r2SCAN+rVV10 gives monoclinic C8H11FN6O7 (Cc, monoclinic) a H–O nearest-neighbor distance of 0.98 angstrom, a H–N nearest-neighbor distance of 1.02 angstrom, a C–H nearest-neighbor distance of 1.08 angstrom, a C–O nearest-neighbor distance of 1.22 angstrom, an O–N nearest-neighbor distance of 1.23 angstrom and a C–N nearest-neighbor distance of 1.32 angstrom. r2SCAN+rVV10 gives orthorhombic CaCl3FRb2 (Immm, orthorhombic) a Ca–F nearest-neighbor distance of 2.18 angstrom, a Ca–Cl nearest-neighbor distance of 2.67 angstrom and a Rb–Cl nearest-neighbor distance of 3.23 angstrom. DFT (r2SCAN) gives monoclinic AlO8RbS2 (C2/m, monoclinic) a S–O nearest-neighbor distance of 1.45 angstrom, an Al–O nearest-neighbor distance of 1.86 angstrom and a Rb–O nearest-neighbor distance of 2.95 angstrom. DFT (r2SCAN) predicts that V3Fe2Ga2 (R-3m) has a V–Fe nearest-neighbor distance of 2.39 angstrom and a Fe–Ga nearest-neighbor distance of 2.51 angstrom. DFT (r2SCAN) gives tetragonal Cs2KO4Ru (I-4, tetragonal) a Ru–O nearest-neighbor distance of 1.82 angstrom, a K–O nearest-neighbor distance of 2.59 angstrom and a Cs–O nearest-neighbor distance of 2.93 angstrom. DFT (r2SCAN) gives CoNi (P-6m2) a shortest Co–Co bond length of 2.46 angstrom and a shortest Ni–Ni bond length of 2.46 angstrom. r2SCAN+rVV10 predicts that triclinic C13H13Cl2CuN3OS (P-1, triclinic) has a N–H nearest-neighbor distance of 1.02 angstrom, a H–C nearest-neighbor distance of 1.08 angstrom, a C–O nearest-neighbor distance of 1.25 angstrom, a N–C nearest-neighbor distance of 1.34 angstrom, a shortest C–C bond length of 1.38 angstrom and a C–S nearest-neighbor distance of 1.77 angstrom. r2SCAN+rVV10 predicts that Sn3S4 (R-3m) has a Sn–S nearest-neighbor distance of 2.62 angstrom. DFT (r2SCAN) predicts that trigonal Au3C6CoKN6 (P312, trigonal) has a C–N nearest-neighbor distance of 1.16 angstrom, an Au–C nearest-neighbor distance of 1.98 angstrom, a Co–N nearest-neighbor distance of 2.10 angstrom and a K–N nearest-neighbor distance of 2.91 angstrom. DFT (r2SCAN) predicts that ZrAuZn2 (Cmcm) has a shortest Zn–Zn bond length of 2.45 angstrom, an Au–Zn nearest-neighbor distance of 2.59 angstrom and a Zr–Au nearest-neighbor distance of 2.87 angstrom. DFT (r2SCAN) gives tetragonal AlRu4Ti3 (I4/mmm, tetragonal) a Ti–Ru nearest-neighbor distance of 2.61 angstrom and a Ru–Al nearest-neighbor distance of 2.64 angstrom. DFT (r2SCAN) gives tetragonal FeGaPtRh (I-4m2, tetragonal) a Fe–Pt nearest-neighbor distance of 2.65 angstrom, a Fe–Rh nearest-neighbor distance of 2.65 angstrom and a Rh–Ga nearest-neighbor distance of 2.65 angstrom. DFT (r2SCAN) predicts that orthorhombic Cu2Lu (Imma, orthorhombic) has a shortest Cu–Cu bond length of 2.44 angstrom and a Lu–Cu nearest-neighbor distance of 2.87 angstrom. DFT (r2SCAN) predicts that orthorhombic AlV11 (Immm, orthorhombic) has a shortest V–V bond length of 2.55 angstrom and a V–Al nearest-neighbor distance of 2.67 angstrom. r2SCAN+rVV10 predicts that cubic AgAsBr6Fr2 (Fm-3m, cubic) has an As–Br nearest-neighbor distance of 2.66 angstrom, an Ag–Br nearest-neighbor distance of 2.80 angstrom and a Fr–Br nearest-neighbor distance of 3.86 angstrom. DFT (r2SCAN) predicts that LaPd2Au (P4/mmm) has a La–Pd nearest-neighbor distance of 3.00 angstrom and a Pd–Au nearest-neighbor distance of 3.00 angstrom. r2SCAN+U+rVV10 predicts that monoclinic Br6CaRbTi (C2/c, monoclinic) has a Ti–Br nearest-neighbor distance of 2.59 angstrom, a Ca–Br nearest-neighbor distance of 2.86 angstrom and a Rb–Br nearest-neighbor distance of 3.35 angstrom. DFT (r2SCAN) predicts that orthorhombic Si5Y3 (Fdd2, orthorhombic) has a shortest Si–Si bond length of 2.37 angstrom and an Y–Si nearest-neighbor distance of 2.93 angstrom. DFT (r2SCAN) predicts that monoclinic As2Rh3Sr2 (C2/m, monoclinic) has a Rh–As nearest-neighbor distance of 2.40 angstrom and a Sr–As nearest-neighbor distance of 3.12 angstrom. DFT (r2SCAN) gives tetragonal HfNi2Zr2 (P4/mbm, tetragonal) a shortest Ni–Ni bond length of 2.57 angstrom, a Zr–Ni nearest-neighbor distance of 2.70 angstrom and a Hf–Ni nearest-neighbor distance of 2.88 angstrom. DFT (r2SCAN) predicts that ScAgGa6 (Cmmm) has an Ag–Ga nearest-neighbor distance of 2.61 angstrom, a shortest Ga–Ga bond length of 2.67 angstrom and a Sc–Ga nearest-neighbor distance of 2.94 angstrom. DFT (r2SCAN) gives rhombohedral Al7Cu2EuY2 (R-3m, rhombohedral) a Cu–Al nearest-neighbor distance of 2.54 angstrom, a shortest Al–Al bond length of 2.71 angstrom, a Eu–Cu nearest-neighbor distance of 3.19 angstrom and an Y–Al nearest-neighbor distance of 3.20 angstrom. DFT (r2SCAN) predicts that monoclinic Ga3SiSr3 (C2/m, monoclinic) has a Ga–Si nearest-neighbor distance of 2.60 angstrom, a shortest Ga–Ga bond length of 2.76 angstrom, a Sr–Si nearest-neighbor distance of 3.24 angstrom and a Sr–Ga nearest-neighbor distance of 3.25 angstrom. r2SCAN+rVV10 gives triclinic BaGe3S9Sr2 (P-1, triclinic) a Ge–S nearest-neighbor distance of 2.15 angstrom, a Sr–S nearest-neighbor distance of 2.93 angstrom and a Ba–S nearest-neighbor distance of 3.14 angstrom. DFT (r2SCAN) gives trigonal Ba3MgO9Ru2 (P-3m1, trigonal) a Ru–O nearest-neighbor distance of 1.91 angstrom, a Mg–O nearest-neighbor distance of 2.10 angstrom and a Ba–O nearest-neighbor distance of 2.84 angstrom. DFT (r2SCAN) predicts that alluaudite-type As3Cu4KO12 has an As–O nearest-neighbor distance of 1.68 angstrom, a Cu–O nearest-neighbor distance of 1.92 angstrom and a K–O nearest-neighbor distance of 2.65 angstrom. DFT (r2SCAN) gives orthorhombic Pd3Zn (Pmmn, orthorhombic) a shortest Pd–Pd bond length of 2.71 angstrom and a Pd–Zn nearest-neighbor distance of 2.72 angstrom. DFT (r2SCAN) gives triclinic F12Na6P (P-1, triclinic) a P–F nearest-neighbor distance of 1.61 angstrom, a shortest F–F bond length of 2.09 angstrom and a Na–F nearest-neighbor distance of 2.15 angstrom. DFT (r2SCAN) predicts that WMo3B4 (Amm2) has a shortest B–B bond length of 1.85 angstrom, a Mo–B nearest-neighbor distance of 2.32 angstrom and a W–B nearest-neighbor distance of 2.32 angstrom. r2SCAN+rVV10 gives rhombohedral NbTe2 (R-3m, rhombohedral) a Nb–Te nearest-neighbor distance of 2.80 angstrom. DFT (r2SCAN) gives orthorhombic PtSc2 (Pnma, orthorhombic) a Sc–Pt nearest-neighbor distance of 2.68 angstrom. DFT (r2SCAN) gives monoclinic B4Fe9Rh3 (Pm, monoclinic) a Fe–B nearest-neighbor distance of 2.09 angstrom and a Rh–B nearest-neighbor distance of 2.11 angstrom.